Task: estimate the B2GP-PLYP-D3(BJ)//ωB97X-D3(BJ) result for AsCl⁻ formation by electron attachment to gas-phase AsFCl with loss of a neutral fluorine atom (remark: not checked against measurements).
Answer: thermodynamic threshold (T = 0 K) 3.09 eV

Task: estimate the ωB97M-V//ωB97X-D3(BJ) result for electron-attachment-induced CF3 loss from gas-phase SiH2(CF3) giving SiH2⁻ (remark: not checked against measurements).
Answer: thermodynamic threshold (T = 0 K) 1.58 eV

Q: What does ωB97M-V//ωB97X-D3(BJ) give for the polar dissociation of an isolated BCl(NH2)2 molecule to B(NH2)2⁺ and Cl⁻ by electron impact (remark: not checked against measurements)?
A: The thermodynamic threshold (T = 0 K) is 7.46 eV.

Q: What does ωB97M-V//ωB97X-D3(BJ) give for Br⁻ formation from gaseous SO2Br2 by electron-induced ion-pair dissociation, leaving a rearranged SO2Br⁺ fragment (remark: not checked against measurements)?
A: The thermodynamic threshold (T = 0 K) is 8.13 eV.

Task: estimate the B2GP-PLYP-D3(BJ)//ωB97X-D3(BJ) result for the gas-phase dissociative electron attachment e⁻ + WF5(OiPr) → WF5⁻ + OiPr (remark: not checked against measurements).
Answer: thermodynamic threshold (T = 0 K) 1.98 eV

Q: What does PBE0-D3(BJ)//ωB97X-D3(BJ) give for the electron-induced loss of a singly charged oxygen cation from gas-phase ReOCl2 leaving neutral ReCl2 and 2 free electrons (remark: not checked against measurements)?
A: The thermodynamic threshold (T = 0 K) is 20.11 eV.

Task: estimate the r²SCAN-D4//ωB97X-D3(BJ) result for dissociative electron attachment to gas-phase IrCl2Br2 yielding Br⁻ and IrCl2Br (remark: not checked against measurements; a ground state's spin is unsure).
Answer: thermodynamic threshold (T = 0 K) -1.37 eV

Q: What does PBE0-D3(BJ)//ωB97X-D3(BJ) give for the gas-phase ion-pair formation e⁻ + Rh(acac)(cod) → Rh(cod)⁺ + acac⁻ + e⁻ (acac: acetylacetonato, cod: 1,5-cyclooctadiene) (remark: not checked against measurements)?
A: The thermodynamic threshold (T = 0 K) is 7.45 eV.

Task: estimate the ωB97M-V//ωB97X-D3(BJ) result for electron-induced dipolar dissociation (DD) of an isolated Nb(OH) molecule into Nb⁺ and [OH]⁻ (remark: not checked against measurements; an atom's spin-orbit lowering may be too small).
Answer: thermodynamic threshold (T = 0 K) 9.59 eV

Q: What does r²SCAN-D4//ωB97X-D3(BJ) give for the gas-phase dissociative electron attachment e⁻ + WF5(NHtBu) → WF5⁻ + NHtBu (remark: not checked against measurements)?
A: The thermodynamic threshold (T = 0 K) is 1.29 eV.

Q: What does r²SCAN-D4//ωB97X-D3(BJ) give for the gas-phase ion-pair process e⁻ + Co(CO)(NO)(OH2) → Co(CO)(OH2)⁺ + NO⁻ + e⁻ (remark: not checked against measurements)?
A: The thermodynamic threshold (T = 0 K) is 8.40 eV.

Task: estimate the ωB97M-V//ωB97X-D3(BJ) result for e + CoCl2Br → Br + CoCl2+ + 2e (dissociative ionization, gas phase) (remark: not checked against measurements).
Answer: thermodynamic threshold (T = 0 K) 11.80 eV

Task: estimate the CCSD(T)//ωB97X-D3(BJ) result for the gas-phase dissociative ionization e⁻ + MoO2(OEt) → MoO(OEt) + O⁺ + 2 e⁻ (remark: not checked against measurements; a large triples correction).
Answer: thermodynamic threshold (T = 0 K) 19.94 eV

Task: estimate the r²SCAN-D4//ωB97X-D3(BJ) result for the gas-phase ion-pair formation e⁻ + SiCpCl3 → SiCpCl2⁺ + Cl⁻ + e⁻ (remark: not checked against measurements).
Answer: thermodynamic threshold (T = 0 K) 7.51 eV

Q: What does ωB97M-V//ωB97X-D3(BJ) give for the gas-phase dissociative electron attachment e⁻ + YHCl2 → YHCl⁻ + Cl (remark: not checked against measurements)?
A: The thermodynamic threshold (T = 0 K) is 4.26 eV.

Q: What does ωB97M-V//ωB97X-D3(BJ) give for the gas-phase dissociative electron attachment e⁻ + GeH3(NH2) → GeH3⁻ + NH2 (remark: not checked against measurements)?
A: The thermodynamic threshold (T = 0 K) is 1.89 eV.

Task: estimate the r²SCAN-D4//ωB97X-D3(BJ) result for the electron-induced loss of a singly charged chlorine cation from gas-phase HfOCl leaving neutral HfO and 2 free electrons (remark: not checked against measurements).
Answer: thermodynamic threshold (T = 0 K) 17.80 eV

Q: What does PBE0-D3(BJ)//ωB97X-D3(BJ) give for e + SiOI2 → I + SiOI+ + 2e (dissociative ionization, gas phase) (remark: not checked against measurements)?
A: The thermodynamic threshold (T = 0 K) is 11.54 eV.

Q: What does r²SCAN-D4//ωB97X-D3(BJ) give for the gas-phase dissociative ionization e⁻ + Sn(CH2SiMe3)Cl3 → Sn(CH2SiMe3)Cl2⁺ + Cl + 2 e⁻ (remark: not checked against measurements)?
A: The thermodynamic threshold (T = 0 K) is 11.05 eV.

Task: estimate the CCSD(T)//ωB97X-D3(BJ) result for the gas-phase ion-pair formation e⁻ + CoH(CO) → Co(CO)⁺ + H⁻ + e⁻ (remark: not checked against measurements).
Answer: thermodynamic threshold (T = 0 K) 9.18 eV

Q: What does B2GP-PLYP-D3(BJ)//ωB97X-D3(BJ) give for dissociative electron attachment to gas-phase MoOS yielding S⁻ and MoO (remark: not checked against measurements)?
A: The thermodynamic threshold (T = 0 K) is 3.00 eV.

Task: estimate the CCSD(T)//ωB97X-D3(BJ) result for the gas-phase dissociative ionization e⁻ + ReH → Re⁺ + H + 2 e⁻ (remark: not checked against measurements).
Answer: thermodynamic threshold (T = 0 K) 9.73 eV

Task: estimate the B2GP-PLYP-D3(BJ)//ωB97X-D3(BJ) result for the gas-phase dissociative electron attachment e⁻ + BMe2(OSiMe3) → BMe(OSiMe3) + CH3⁻ (remark: not checked against measurements).
Answer: thermodynamic threshold (T = 0 K) 4.27 eV

Q: What does CCSD(T)//ωB97X-D3(BJ) give for the gas-phase dissociative electron attachment e⁻ + Se(SiMe3) → Se⁻ + SiMe3 (remark: not checked against measurements)?
A: The thermodynamic threshold (T = 0 K) is 1.44 eV.

Q: What does r²SCAN-D4//ωB97X-D3(BJ) give for the gas-phase dissociative ionization e⁻ + RhCp(N2) → Rh(N2) + Cp⁺ + 2 e⁻ (remark: not checked against measurements; a ground state's spin is unsure)?
A: The thermodynamic threshold (T = 0 K) is 11.50 eV.

Task: estimate the PBE0-D3(BJ)//ωB97X-D3(BJ) result for the gas-phase dissociative ionization e⁻ + InH(OtBu) → In(OtBu)⁺ + H + 2 e⁻ (remark: not checked against measurements).
Answer: thermodynamic threshold (T = 0 K) 8.89 eV

Task: estimate the PBE0-D3(BJ)//ωB97X-D3(BJ) result for the gas-phase dissociative electron attachment e⁻ + YCl3(NHMe2) → YCl2(NHMe2)⁻ + Cl (remark: not checked against measurements).
Answer: thermodynamic threshold (T = 0 K) 5.07 eV

Task: estimate the r²SCAN-D4//ωB97X-D3(BJ) result for the gas-phase dissociative ionization e⁻ + HfF2(NMe2)2 → HfF(NMe2)2 + F⁺ + 2 e⁻ (remark: not checked against measurements).
Answer: thermodynamic threshold (T = 0 K) 24.43 eV

Task: estimate the r²SCAN-D4//ωB97X-D3(BJ) result for the gas-phase dissociative electron attachment e⁻ + GeCl2(PMe3) → GeCl(PMe3)⁻ + Cl (remark: not checked against measurements).
Answer: thermodynamic threshold (T = 0 K) 3.48 eV

Q: What does r²SCAN-D4//ωB97X-D3(BJ) give for dissociative electron attachment to gas-phase IrOI yielding I⁻ and IrO (remark: not checked against measurements; a ground state's spin is unsure)?
A: The thermodynamic threshold (T = 0 K) is 0.09 eV.

Q: What does B2GP-PLYP-D3(BJ)//ωB97X-D3(BJ) give for the gas-phase dissociative electron attachment e⁻ + MoO2Cl(OMe) → MoO2Cl⁻ + OCH3 (remark: not checked against measurements; a ground state's spin is unsure)?
A: The thermodynamic threshold (T = 0 K) is 2.07 eV.

Task: estimate the B2GP-PLYP-D3(BJ)//ωB97X-D3(BJ) result for the gas-phase ion-pair process e⁻ + InF2(OH) → InF2⁺ + OH⁻ + e⁻ (remark: not checked against measurements).
Answer: thermodynamic threshold (T = 0 K) 10.69 eV